DFT results

r2SCAN+rVV10 gives a P4mm KNbO₃(001) slab between two SrO-terminated SrIrO₃(001) electrodes held at the same potential (17 cation planes thick, ending in NbO2, cubic perovskite SrIrO3 strained to fit the film, abrupt single-domain model, planes counted from the interface that the polarization points away from) (remark: not checked against measurements) an average cation charge from Bader analysis in cation layer 13 of 2.85 e, an average cation charge from Bader analysis in cation layer 14 of 0.83 e, an average cation charge from Bader analysis in cation layer 15 of 2.85 e, an average cation charge from Bader analysis in cation layer 16 of 0.83 e and an average cation charge from Bader analysis in cation layer 17 of 2.80 e.